{"formula": "wurtzite gallium(III) nitride", "sg": "P63mc", "case": "pair made of iron substituting for gallium and oxygen substituting for nitrogen, charge +1, spin 5/2, about Cs symmetry, nucleus: Fe with 3 N at 1.94 Å and 1 O at 2.03 Å, part of the defect and with the most spin", "xc": "hybrid DFT (HSE06)", "remark": "transition-metal guests' couplings missed their lab check; the orbital term is left out, and may be large", "principal ⁵⁷Fe hyperfine value (smallest in size) [MHz]": -13.8, "principal ⁵⁷Fe hyperfine value (middle in size) [MHz]": -13.9, "principal ⁵⁷Fe hyperfine value (largest in size) [MHz]": -14.1, "core-polarization part of the isotropic ⁵⁷Fe hyperfine coupling [MHz]": -27.4}
{"formula": "beta-gallia", "case": "pair made of iron substituting for gallium and lithium substituting for gallium, charge -1, spin 2, on the Ga site with 4 O at a mean 1.84 Å and the Ga site with 6 O at a mean 2.00 Å, about C1 symmetry, nucleus: Fe with 6 O at 1.70 to 2.12 Å, part of the defect and with the most spin", "xc": "hybrid DFT (HSE06)", "remark": "transition-metal guests' couplings missed their lab check; the orbital term is left out, and may be large", "principal ⁵⁷Fe hyperfine value (smallest in size) [MHz]": -13.8, "principal ⁵⁷Fe hyperfine value (middle in size) [MHz]": -16.8, "principal ⁵⁷Fe hyperfine value (largest in size) [MHz]": -28.1, "core-polarization part of the isotropic ⁵⁷Fe hyperfine coupling [MHz]": -30.5}